[r²SCAN] (110)-oriented Mg5Sc4Ho surface [P4/mmm, No. 123]: surface energy per unit area = 1.04 J m-2
[r²SCAN] cubic perovskite BaNbO3 [Pm-3m]: ρ(300 K) = 9.9 micro-ohm cm
[GGA-PBEsol] Bi2Ga2Sc5 [Cmce, No. 64]: enthalpy of formation = -0.71 eV/atom
[GGA-PBEsol] YCa [R-3m, No. 166]: ρph(300 K) along the most conductive axis = 74.39 micro-ohm cm, electrical resistivity anisotropy ratio (max/min) = 3.20, Ziman resistivity ρe-ph at T = 77 K = 19.39 micro-ohm cm, phonon-limited TCR at 300 K = 0.346 % per K, Drude transport lifetime τtr at T = 300 K = 12.5 fs, plasma frequency (PBEsol) = 2.01 eV